Simulation summary

HISS run on RbK2P (rubidium potassium phosphide) [Fm-3m, no. 225], (110)-oriented surface, film 11.2 angstroms in thickness finished: CBM depth below vacuum = 1.72 eV
r2SCAN run on KSnF3 [R-3], (10-11) surface, 10.7 Å film finished: CBM depth below vacuum = 1.11 eV
PBEsol run on Zn5SeTe4 [I-4m2, no. 119], (100)-oriented surface, film 4.2 angstroms in thickness finished: CBM depth below vacuum = 3.40 eV
TASK run on CaBiO2I [I4mm], (100) surface, 8.0 Å film finished: CBM depth below vacuum = 1.99 eV